Computed values

According to DFT-r2SCAN, the Σ77 (8-23)[11-2] symmetric tilt grain boundary in fcc Rh (remark: this method missed its lab check; a lower structure may exist) has a grain boundary energy of 1.426 J/m² and an excess volume per area of 0.30 Å.
At the r2SCAN+rVV10 level, wurtzite-type GaN with calcium substituted on 16.7% and silicon on 16.7% of the cation sites (σ = 0, Ga32Ca8Si8N48 SQS (one configuration), lowest path found for P reversal of 48 f.u., no constraint on the path) (remark: not checked against measurements) shows a switching barrier of 87.4 meV per formula unit.
At the PBEsol on rescaled r2SCAN geometries (VASP) level, interstitial lithium at an intrinsic stacking fault on the (111) plane of gallium arsenide (GaAs) in F-43m, no. 216 (in the q = +1 charge state) (remark: not checked against measurements; a relaxation didn't converge; uncertain by about 0.005 eV from the potential step across the fault) shows a segregation energy (on the lowest site in the fault, negative if bound, from the side of the polar fault on which the guest's energy is lower) of -0.056 eV.
At the r2SCAN+rVV10 level, the ligand transfer F* + Al(CH3)3 → CH3* + AlF(CH3)2, which hands CH3 to a top Al atom (originally bonded to 2 O and 2 F) on fluorinated α-Al2O3 (0001) surface with an F coverage of 10.2 nm⁻² (1.37 nm^2 surface supercell) (remark: the saddle may be that of another motion; the starting site has a lower form) shows a zero-point correction to the activation barrier (from the adsorbed state) of -0.03 eV and a zero-point correction to the transition-state energy (relative to the separated reactants) of 0.07 eV.